First-principles data

Crystal	Symmetry	Case	Theory	Remark	Result
an isolated pair of neutral Hf and Ir atoms	-	lowest electronic state found, relative to the separate atoms	scalar-relativistic PBE0	not checked against measurements	interaction energy (0.45 Å apart) 7328.5 eV; interaction energy (0.5 Å apart) 5150.2 eV; interaction energy (0.6 Å apart) 2600.5 eV; interaction energy (0.7 Å apart) 1404.4 eV; interaction energy (0.8 Å apart) 792.8 eV; interaction energy (0.9 Å apart) 458.9 eV
Si	-	C–In complex (Cᵢ–In_Si), charge -1, atom: C with 3 Si at 1.76 to 1.78 Å, part of the defect	PBEsol ΔSCF on r2SCAN geometries	such values missed their lab check; one k-point can split like atoms by about 0.3 eV	core-level C 1s binding-energy shift (relative to C on Si's site at charge 0) -2.70 eV
oxygen interstitial (O_i) in a-In-Ga-Zn-O with In:Ga:Zn = 1:3:6	-	at a site where it rests at charge 0 as a peroxide ion, with O bonded to Ga at 1.95 Å, Zn at 2.00 Å, Zn at 2.23 Å, and O bonded to In at 2.31 Å, In at 2.36 Å	r2SCAN	a learned potential made the glass; not checked against measurements, and a related check on crystals missed; a single hole may be bound too weakly; one site in one model; includes a lasting rearrangement of the glass	effective correlation energy U -0.29 eV
MoSi₂	#139	free-standing 0.78 nm thick (001) film, atomic layers: 6, termination: Si on Mo (both surfaces), as-cut outer layer spacing: 1.29 Å, adsorbate: Cl (ordered, top surface), coverage: 9.7 atoms/nm²	r2SCAN	this method missed its lab check on elements' work functions	work function (mean of the top and bottom faces) 4.87 eV
non-crystalline In–Ga–Zn oxide with [In]:[Ga]:[Zn] = 2:1:1	-	In atom (neighbours O at 2.10, 2.13, 2.15, 2.24 and 2.32 Å; nearest metal Ga at 3.04 Å; 2.23 Å from the defect) with the most spin in its sphere at an O vacancy (charge +1; the missing O was bonded to 2 In and 2 Zn; nearest metals Zn at 2.2 Å, In at 2.2 Å, In at 2.3 Å, Zn at 2.5 Å and Zn at 3.5 Å)	HSE06 on r2SCAN geometries	not checked against measurements; a learned potential made the glass; it may ionize in a larger cell; this method's Ga and In couplings were 30 to 70% too small in two measured radicals; the isotropic part lacks core polarization; this form is never the stable one in HSE06	isotropic ¹¹⁵In hyperfine coupling 1409 MHz; principal ¹¹⁵In hyperfine value (smallest in size) 1377 MHz; principal ¹¹⁵In hyperfine value (middle in size) 1378 MHz; principal ¹¹⁵In hyperfine value (largest in size) 1471 MHz
splitting by F⁻, with water as the solvent, of the Ta–N bond in the TaO(OH)₂-NHTaO(OH)₂ cluster used to model the oxidised surface of a nitride of tantalum	-	explicit solvation by 3 further H2O, 1 mol dm⁻³ etchant, mechanism in which the metal first coordinates the new ligand	r2SCAN-D4/SMD//B3LYP-D4	this method missed its lab check; includes the metal's uptake of water; the metal may hold too few waters; forms with a further bridge, which can be much lower, were left out	Gibbs energy of the reactant complex relative to the separated reactants (25 °C) -78.8 kJ/mol; Gibbs energy of the first transition state relative to the separated reactants (Ta-F forms and H transfer, 25 °C) -71.9 kJ/mol; Gibbs energy of the intermediate relative to the separated reactants (with the bond whole and a new group other than water on the metal, 25 °C) -148.3 kJ/mol; Gibbs energy of the second transition state relative to the separated reactants (Ta-N breaks, 25 °C) -103.8 kJ/mol; Gibbs energy of the product complex relative to the separated reactants (25 °C) -171.3 kJ/mol
cubic Sc₂O₃	-	C incorporated on the O sublattice (C_O)	DD-RSH-CAM	this charge state isn't settled	distance from the C atom to its nearest neighbour, Sc (charge -1) 2.12 Å; displacement of the C atom from the lattice site (charge -1) 0.12 Å; distance from the C atom to its nearest neighbour, Sc (charge -2) 2.05 Å; displacement of the C atom from the lattice site (charge -2) 0.08 Å
ordered InAs₀.₂₅P₀.₇₅	#215	Zn interstitial (Znᵢ), ordered alloy, chemical potentials referenced to the elemental phases	HSE06	a lower state may be missing; not checked against measurements	formation energy with Fermi level in mid gap 1.07 eV; most stable charge with Fermi level in mid gap 2 e; formation energy with Fermi level at valence band top (charge +2) -0.07 eV
C dangling bond (backed by three C, a C on a Si site of the top layer) with P in place of the C near the interface of SiO2 on the polar faces of 4H-SiC (model 4)	-	4H-SiC(0001) Si-face/SiO₂, interface no. 1, 1.1 Å on the semiconductor side	HSE06	one site in one model; not checked against measurements	passivation reaction energy (negative if exothermic) exchanging atoms with black P and graphite (Fermi level at mid-gap of 4H-SiC) -2.78 eV
NMe3 adsorbed on amorphous SiO2 with 4.1 OH per nm²	-	coverage 0.69 per nm², intact	r2SCAN+rVV10	this method missed its lab check; one small patch, and a learned potential made the glass; the surface is metastable, as it has a lower form; at best metastable, as a reacted form is lower in r2SCAN+rVV10	adsorption energy (negative if bound) -0.96 eV
a-InGaZnO₄ cooled at a rate of 3 × 10¹² K/s	-	O atom (bonded to 1 In and 3 Zn at 1.93 to 2.17 Å), quenched structure 8, no defects	LAK on r2SCAN geometries	such values missed their lab check; a learned potential made the glass	quadrupole coupling C_Q of ¹⁷O -1.67 MHz
electron-impact dissociative attachment of TeOBr₂ gas forming TeBr₂ and O⁻	-	-	B2GP-PLYP-D3(BJ)//ωB97X-D3(BJ)	not checked against measurements	thermochemical threshold energy at 0 K 2.20 eV
the bcc Mo(110) / 44.5 O atoms per nm² / bcc Mo(110) junction	-	listed from the bottom up, close-packed rows parallel	r2SCAN	this method missed its lab check; an idealized interface; the parted faces rebuild; a lower structure may exist	work of separation (at the weakest cut) 0.92 J/m²
HCl + Sc(OH)₂(OScF(OH)(H₂O))(H₂O) → ScFCl(OH)(H₂O) + Sc(OH)₃(H₂O) in aqueous solution	-	purely implicit solvation in pure water, undissociated molecules at 1 M	r2SCAN-D4/SMD//B3LYP-D4	checked against only a few measurements	Gibbs energy of reaction at 25 °C -25.3 kJ/mol
a 3-atom W cluster on Cu(100)	-	unreacted with the surface	r2SCAN+rVV10	this method missed its lab check	energy of the heaped or upright form less the flat-lying form 1.77 eV
silicon interstitial embedded in the layer of an unsupported 2H-WS₂ monolayer	-	-	HSE06	the same atoms are lower as another defect; such sites, shapes and spins missed their lab check	net spin moment (charge -1) 1 μB; distance from the Si atom to its nearest neighbour, S (charge -1) 2.13 Å; Bader charge of the Si atom (charge -1) 2.25 e
clean (0001) facet of α-phase Al₂O₃	-	ordered monolayer of the carboxylic acid C13H10O2 (R-COOH → RCOO* + H*, R = biphenyl-4-yl, H* on a surface anion)	r2SCAN+rVV10 on rev-vdW-DF2 geometries	this kind of calculation missed its lab check	packing density with the lowest energy per molecule (out of 2.56, 3.41 and 5.11) 3.41 molecules/nm²
AlN(10-10), with one NH2 on each top Al and one H on each top N	-	etch step *NH + HBr(g) → Br (held as an anion, near the surface but with no covalent bond to it) + *NH-H (HBr splitting its H-Br bond), A = 0.93 nm² per surface cell	HSE06-D3(BJ)//r2SCAN+rVV10	not checked against measurements; other bonds change too	reaction energy (from the separated reactants to the product) -1.78 eV
pristine TiN (100) facet	-	O atom (bonded to C; one of 2 alike) of intact adsorbed CoCp(CO)2, 0.86 nm⁻² coverage	r2SCAN+rVV10	partly dissociated, with a bond stretched by over 18%	bond length O-C 1.17 Å; height above the adsorbate-free surface's top heavy atom 2.9 Å
substitutional N at the O site in a-InGaZnO with In:Ga:Zn = 10:1:1	-	O site, first-shell In at 2.15, 2.15, 2.21 and 2.21 Å in the undefected cell	HSE06	a learned potential made the glass; not checked against measurements, and a related check on crystals missed; one site in one model	reaction energy of filling the O vacancy (negative if favourable) (from ½N2, charge 0 when empty and -1 when filled, Fermi level at the conduction band minimum) 0.18 eV; reaction energy of filling the O vacancy (negative if favourable) (from ½N2, charge +2 when empty and -1 when filled, Fermi level at the conduction band minimum) -0.12 eV
interstitial H at the coherent interface of C54 TiSi2(001) with O-terminated α-quartz SiO2(0001)	-	1 solute atom/0.59 nm², supercell matching 1:1 surface cells, rotation θ = 0.1°, ε(SiO₂) = -2.9%, -3.4%, with a < b < c	RPBE	not checked against measurements; an idealized interface, with no sites tried inside the SiO2	segregation energy from an interstitial site in bulk TiSi2 (negative if bound) (most stable site) -0.53 eV
an extra F atom in amorphous WSi2	-	mean over cells, without zero-point energy	RPBE on rescaled r2SCAN geometries	not checked against measurements; a cell of the glass isn't fully settled; a most stable site has a host atom moved to another place, and a lower one may have been missed; a learned potential made the glass	solution energy at the most stable site (per atom, from F2 gas) -2.08 eV
TiRe	Pm-3m	r2SCAN structure	PBEsol + Boltzmann transport with a constant mean free path	the same calculation in r2SCAN missed its lab check	ordinary weak-field Hall coefficient at 295 K (negative if electron-like) 1.56 ×10⁻¹⁰ m³/C
slab model of the orthorhombic Pca21 ZrO₂ (101) surface (free-standing, 8 cation layers)	-	P ∥ c, 4 H₂O(ads) per face and 1 H⁺ transferred (+ face → − face) per 37 Å² cell	r2SCAN+rVV10	not checked against measurements	effective coordination number in cation layer 7 (counted from the polarization's positive face) 6.7; effective coordination number in cation layer 8 (counted from the polarization's positive face) 6.6
OH-terminated amorphous HfO₂ (6.7 OH nm⁻²)	-	reaction O-H* + HfCp2Me2 → O-Hf(C5H5)2Me* + CH4 (HfCp2Me2 = bis(cyclopentadienyl)dimethylhafnium) at a full inhibitor layer of acetic acid (bound by AcOH + OH* → C2H3O2* + H2O; 6.7 per nm²), less one molecule per cell,, 1.19 nm² supercell, gas pressure 10 Pa	transition-state theory on r2SCAN+rVV10	not checked against measurements; a surface atom is drawn up, over an unknown barrier; one patch of a glass that a learned potential made; with estimated vibrations	Arrhenius activation energy of desorption of the gaseous product (250 °C) 0.13 eV; log10 of the prefactor of desorption of the gaseous product in s⁻¹ (250 °C) 12.9; log10 of the rate constant of desorption of the gaseous product in s⁻¹ (250 °C) 11.7
bare Ru(0001)	-	methoxo(methyl)bis(methylcyclopentadienyl)hafnium adsorbed on a full inhibitor layer of aniline (bound by aniline → C6H6N* + ½ H2; 1.9 per nm²), 1.57 nm² cell, gas at 10 Pa	transition-state theory on optB88-vdW//r2SCAN+rVV10	not checked against measurements; with estimated vibrations	log10 of the equilibrium fractional coverage by the intact molecule, ignoring reactions (250 °C) -4.2
wurtzite GaN with 8.33% Lu on the cation sublattice	-	(0001) film, in-plane biaxial strain 0%, a single quasi-random Ga₄₄Lu₄N₄₈ configuration	r2SCAN	not checked against measurements	static permittivity perpendicular to c (at fixed strain) 9.89; static permittivity along c (at fixed strain) 11.20
gaseous hexafluoroacetylacetone (enol) (Hhfac)	-	C atom (bonded to O and 2 C; C-O 1.23 Å, C-C 1.43 to 1.54 Å), isolated molecule	r2SCAN ΔSCF on r2SCAN+rVV10 geometries	-	core-level C 1s binding energy (from the vacuum level, calibrated to one measured line) 294.47 eV; core-level C 1s binding-energy shift (relative to C bonded to 4 H in gaseous CH4) 3.63 eV; initial-state part of the C 1s shift (relative to C bonded to 4 H in gaseous CH4) 4.62 eV; final-state (screening) part of the C 1s shift (relative to C bonded to 4 H in gaseous CH4) -0.99 eV
AlSb	#216	coherent twin boundary on (111), twinned by rotation, not reflection, both in-plane axes shortened by 2%, boundary recurring every 36 Å	HSE06 on r2SCAN geometries	not checked against measurements	computed band gap without the fault 1.582 eV
HCHO(ads) on RuAl(100) with Al termination	-	-	rev-vdW-DF2	this method missed its lab check on binding energies	harmonic free energy of adsorption at 10 Pa (200 °C) -0.64 eV; harmonic free energy of adsorption at 10 Pa (300 °C) -0.38 eV; harmonic free energy of adsorption at 10 Pa (400 °C) -0.14 eV
zinc-blende BP	#216	Mg incorporated on the B sublattice (Mg_B), charge state -1, free-carrier scattering neglected, defect concentration 1 × 10²⁰ cm⁻³	HSE06 (partly with r2SCAN force constants) + T-matrix and Boltzmann transport	the same calculation in r2SCAN missed its lab check on dopants that give free carriers	mean phonon-defect scattering rate from the force-constant change alone (1.5 THz) 0.14 ns⁻¹; mean phonon-defect scattering rate from the force-constant change alone (2 THz) 0.47 ns⁻¹; mean phonon-defect scattering rate from the force-constant change alone (3 THz) 2.9 ns⁻¹; mean phonon-defect scattering rate from the force-constant change alone (4 THz) 18 ns⁻¹; mean phonon-defect scattering rate from the force-constant change alone (6 THz) 110 ns⁻¹; mean phonon-defect scattering rate from the force-constant change alone (8 THz) 160 ns⁻¹
[SiO₂(C₆H₅O)(OH)]²⁻ dissolved in water	-	tetrahedral, singlet, ligand bound by 1 phenolic O; ligand, in any protonation state: phenolate	ωB97M-V/SMD//B3LYP-D4 with no outer waters	-	intrinsic atomic orbital charge on Si 1.77 e; intrinsic atomic orbital charge on the phenolate ligand -0.63 e; mean intrinsic atomic orbital charge per oxo ligand -1.28 e; intrinsic atomic orbital charge on the hydroxide ligand -0.57 e; intrinsic atomic orbital charge on the most positive H 0.395 e